DFT results

When an In atom (with a share of the trapped electrons; neighbours O at 2.15, 2.20, 2.20, 2.21 and 2.56 Å; nearest metal In at 2.80 Å; 4.25 Å from the defect) at interstitial H (charge -1; as a hydroxyl; nearest metals Ga at 2.3 Å, Ga at 2.8 Å, In at 3.3 Å, In at 3.3 Å and In at 3.6 Å) in a-InGaZnO$_4$ cooled at a rate of 270 × 10¹² K/s is calculated with r2SCAN (remark: a learned potential made the glass; metals trap two of the electrons, and in HSE06 such forms are almost never as stable as charge +1), the gain ΔN$_s$ in sphere-integrated s-state occupation, referenced to the same atom in the defect-free system is 0.09.